Simulation summary

According to BEEF-vdW, V3RuTe6 (R-3) (remark: not the ground state; doubtful: the cell and its end members may not have kept one structure) has an energy of mixing from Ru2Te3 and V2Te3 in the R-3 structure of 13.37 meV/atom.
At the PET-OMat-S (machine-learned potential) level, VRuTe3 (R-3) (remark: doubtful: the cell and its end members may not have kept one structure) shows an energy of mixing from Ru2Te3 and V2Te3 in the R-3 structure of -6.863 meV/atom.